First-principles data

With vdW-DF-cx, we obtain for SnGaTe2 (P4/mmm, tetragonal) an atomic volume of 29 Å^3/atom. Calculations on L12 NiPt3 (+0.5% (001) biaxial strain) with SevenNet-l3i5 (machine-learned potential) yield an atomic volume of 15 Å^3/atom.